Computed values

PdAu₆Ga in I4/mmm by PET-OMat-S (machine-learned potential) → compression modulus 130 GPa
ZrHfSnTe6 in P3m1 by BEEF-vdW → compression modulus 17 GPa
Tl2TiFCl4 in P4/mmm by SevenNet-l3i5 (machine-learned potential) → compression modulus 18 GPa
ordered Zr₀.₈Ti₀.₂In in P4/mmm by SevenNet-0 (machine-learned potential) → compression modulus 94 GPa
ordered Mg₀.₂₅Zn₀.₇₅S₀.₅Se₀.₅ in Pmm2 by HSE12s → compression modulus 65 GPa
HgTe in F-43m by GGA-PBEsol → compression modulus 42 GPa; vs experiment: bulk modulus 42.3 GPa (zincblende)
Ag2CuIn in P4/mmm by MACE-MPA-0 (machine-learned potential) → compression modulus 80 GPa
Cr2FeN in P63/mmc by LDA → compression modulus 322 GPa
HgZn₂Te₃ in Cc by PET-OMat-S (machine-learned potential) → compression modulus 39 GPa
Ba₆MgLi in I4/mmm by PET-OMat-S (machine-learned potential) → compression modulus 9 GPa
Rb₄AuI₂Cl in Imma by PET-OMat-S (machine-learned potential) → compression modulus 9 GPa
Co₂PtNi in Amm2 by EAM (force field) → compression modulus 209 GPa
BaSrCaFeO₆ in F4̄3m by GGA-PBEsol → compression modulus 123 GPa
VMnAl₂ in P4/mmm by GGA-PBEsol → compression modulus 141 GPa
NiSn₄ in P3₁21, using the IrSn₄ cell parameters by GGA-PBEsol → compression modulus 63 GPa
MgCd₅S₃Te₃ in P3m1 by r²SCAN → compression modulus 47 GPa
SrSe₂ in C2/c, using the CaSe₂ cell parameters by GGA-PBEsol → compression modulus 68 GPa
CoRu₂Ni in P4/mmm by PET-OMat-S (machine-learned potential) → compression modulus 238 GPa
Sr₃CoN₃ in Cmcm by MACE-MPA-0 (machine-learned potential) → compression modulus 60 GPa
La₃CuSnS₇ in P6₃ by GGA-PBEsol → compression modulus 63 GPa
ZrOsCoGa in F4̄3m, using the ZrFeCoGa cell parameters by PET-OMat-S (machine-learned potential) → compression modulus 276 GPa
PbGeO4 in Cmmm by SevenNet-0 (machine-learned potential) → compression modulus 142 GPa
Al3NiRh in P3m1 by GGA-PBEsol → compression modulus 149 GPa
ordered TaVSi₂As₁.₅P₀.₅ in I4mm by r²SCAN → compression modulus 167 GPa